DFT results

crystal; symmetry; system; method; result
NbV2CN2; Amm2, No. 38; using the NbMo2CN2 cell parameters; r2SCAN meta-GGA; "electron-phonon coupling constant λ 0.581; electrons' mean free path at 300 K 1.980 nm"
NiInBi intermetallic; P6_3mc, No. 186; -; DFT (PBEsol); volume 21.7 Å³/atom